Computed values

Formula, Space group, Case, Theory, Computed band gap [eV]
strontium tin telluride SrSn₂Te₃, "Immm, orthorhombic", "(100) surface, 9.1 Å film", hybrid DFT (HSE06), 1.38